* Zn3Fe14O24 (Imm2): r2SCAN+U formation energy per atom -1.65 eV per atom